Computed values

Calculations on the gas-phase reaction SiCpH3 → SiH3 + Cp with a collision-limit estimate on PBE0-D3(BJ) (remark: not checked against measurements) yield a log10 of an upper bound on the high-pressure rate constant in s⁻¹ at 200 °C of -12.6, a log10 of an upper bound on the high-pressure rate constant in s⁻¹ at 300 °C of -7.1 and a log10 of an upper bound on the high-pressure rate constant in s⁻¹ at 400 °C of -3.3.